Calculated properties

We ran r2SCAN meta-GGA on hexagonal Mg6ZnGa2 (#189) and found that its volume is 19.4 Å³ per atom.
We ran r2SCAN meta-GGA on V3CrSe8 (R-3m) (remark: doubtful: it includes the strain energy of another functional's geometry) and found that its formation energy is -0.78 eV per atom.
When a neutral Al_Mo center in tetragonal Ti4MoAl3 (#123) (32 atoms per supercell, pure elements as reference) is calculated with HSE06 hybrid DFT (remark: doubtful: it includes the strain energy of another functional's geometry), the formation energy is 0.27 eV.
When a sheet of Bi3Se4 (R-3m) (2 layers) is calculated with r2SCAN+D3(BJ), the mean distance to the nearest neighbour is 2.900 Å, the height between the outermost atoms is 22.69 Å and the mean spacing of the layers is 12.71 Å.
When the (111) surface of L12 Pt3Sn (Pm-3m) (6.9 Å film) is calculated with r2SCAN meta-GGA, the mean distance to the nearest neighbour is 2.799 Å, the distance between the film's outermost nuclei is 4.944 Å and the shortest distance between two atoms is 2.784 Å.
When a Pt_Ni center in cubic Cr3Ni (#223) (sublattice concentration 1/8) is calculated with HSE06 hybrid DFT (remark: doubtful: the cells may differ in a second way, such as a distortion that only some of them made, so their differences needn't come from the stated change), the substitution energy is -0.96 eV.
When the (100) surface of YRh2GaSi (P4/nmm) (8.1 Å film) is calculated with HISS, the work function is 4.06 eV.
When a two-dimensional crystal of monoclinic RhGaSe3 (#11) (layer count 1) is calculated with r2SCAN+D3(BJ), the electron affinity is 4.71 eV.
We ran SOGGA on P substituting for O in Fe2O3 (R-3c) (1 in 24) (remark: doubtful: it includes the strain energy of another functional's geometry) and found that its substitution energy is 7.09 eV.
We ran r2SCAN meta-GGA on the orthorhombic TiPdSi (010) surface (#62) (7.5 Å thick) and found that its work function is 4.46 eV.
When a neutral Co_i center in orthorhombic Rb2CoSe2 (#72) (calculated in a cell of 30 atoms) is calculated with r2SCAN+rVV10 (remark: not the ground state), the net spin moment of the cell is 19 μB and the largest spin moment on one atom is 2.443 μB.
We ran r2SCAN meta-GGA on the (110) surface of MnPd3Al4 (P4/mmm) (8.4 Å film) and found that its surface energy is 1.39 J/m².
When a neutral V_S center (next to 2 Pt and 1 Ta) in monoclinic TaPt2S2Se4 (#8) (calculated in a cell of 27 atoms) is calculated with optB88-vdW, the density of states within about 0.4 eV of the Fermi level is 0.386 states/eV per atom.
We ran r2SCAN meta-GGA on a neutral O_i center in cubic Ti4Co7Ge6 (#229) (calculated in a cell of 34 atoms) and found that its largest shift of a host atom is 0.198 Å.
We ran HSE06 hybrid DFT on the orthorhombic Sc3Si (110) surface (#62) (8.2 Å thick) and found that its computed band gap is 0.00 eV.
When the trigonal CdHgSSe (11-20) surface (#156) (6.4 Å thick) is calculated with DFT (PBEsol), the ionization potential is 5.77 eV.
When a neutral N vacancy (next to 2 Ge and 2 Si) in SnGe2Si3N8 (Imm2) (28-atom cell) is calculated with r2SCAN+rVV10 (remark: doubtful), the net spin moment of the cell is 0.417 μB and the largest spin moment on one atom is 0.057 μB.
We ran HSE06 hybrid DFT on a film, in (110) orientation, of TaMn (ca. 13 Å thick, outermost manganese exchanged for cobalt) and found that its density of states within about 0.2 eV of the Fermi level is 0.229 states/eV per atom.
We ran vdW-DF3-opt1 on the (001) surface of BaZnSe2 (Pnma) (22.8 Å film) and found that its electron affinity is 3.50 eV.
We ran r2SCAN meta-GGA on a neutral La vacancy in CaMg5La2 (C2/m) (32-atom cell) and found that its mean outward shift of the defect site's first shell of neighbours is -0.086 Å and its largest shift of a host atom is 0.262 Å.
When Co substituting for Cu in Nb4Cu3 (Cmmm) (1 in 12) is calculated with SevenNet-0 (machine-learned potential), the substitution energy is -0.17 eV.
When tetragonal BeIn2SiN4 (#121) is calculated with r2SCAN meta-GGA, the hole mass (harmonic mean over directions) is 0.442 m_e.
When Ti substituting for Hf in HfNiAl5 (P4/mmm) (1 in 4) is calculated with HSE06 hybrid DFT (remark: doubtful: it includes the strain energy of another functional's geometry), the substitution energy is 0.11 eV.
We ran r2SCAN+SOC on a neutral Cd_i center in tetragonal Cd5S2Se3 (#119) (30 atoms per supercell, pure elements as reference) (remark: doubtful: it includes the strain energy of another functional's geometry) and found that its formation energy is 2.38 eV.
We ran DFT (PBEsol) on a P_B center in hexagonal Ru7B3 (#186) (dopant: P, 8.33%) and found that its density of states within about 0.4 eV of the Fermi level is 0.879 states/eV per atom.
We ran PET-OMat-S (machine-learned potential) on In substituting for Au (14-fold site) in Ca3Au4Sn (R-3m) (1 in 16) and found that its substitution energy is 0.82 eV.
We ran HSE06 hybrid DFT on the (010) surface of Cd3SSeTe (Cc) (11.3 Å film) and found that its electron affinity is 4.06 eV.
When GeP (R-3m) is calculated with optB86b-vdW, the density of states within about 0.2 eV of the Fermi level is 0.053 states/eV per atom.
When the rhombohedral Sc2PAs (11-20) surface (#166) (3.8 Å thick) is calculated with r2SCAN+D3(BJ)+SOC, the electron affinity is 3.86 eV.
We ran r2SCAN meta-GGA on a neutral Ni vacancy (site 3 of 4) in PtNi4CuAl6 (P4mm) (24-atom cell) and found that its density of states within about 0.4 eV of the Fermi level is 0.339 states/eV per atom.
When a neutral Si vacancy (next to 2 Ge, 1 Si and 1 Sn) in Sn5Ge3Si4 (P1) (24-atom cell) is calculated with DFT-LDA, the computed gap between filled and empty levels is 0.000 eV.
When a neutral Li_i center in trigonal BaSrGa4O8 (#162) (calculated in a cell of 42 atoms) is calculated with r2SCAN meta-GGA, the largest shift of a host atom is 0.412 Å.